Calculated properties

ScYSi$_{2}$O$_{7}$ (C2, monoclinic) | PBEsol | shortest distance from Y to its first shell of neighbours 2.206 Å | longest distance from Y to its first shell of neighbours 2.380 Å
Y$_{2}$GeO$_{5}$ (yttrium oxyorthogermanate) (C2/c, monoclinic) | PBEsol | shortest distance from Y to its first shell of neighbours 2.190 Å | longest distance from Y to its first shell of neighbours 2.613 Å
LaYAl2O6 (R32), +1.2% uniaxial strain along [11-20] | r2SCAN (remark: doubtful: the cells may differ in a second way, such as a distortion that only some of them made, so their differences needn't come from the stated change) | shortest distance from Y to its first shell of neighbours 2.304 Å | longest distance from Y to its first shell of neighbours 2.325 Å
ScY$_{3}$Si$_{6}$N$_{8}$O$_{6}$ (Cm, monoclinic) | PBEsol | shortest distance from Y to its first shell of neighbours 2.331 Å | longest distance from Y to its first shell of neighbours 2.920 Å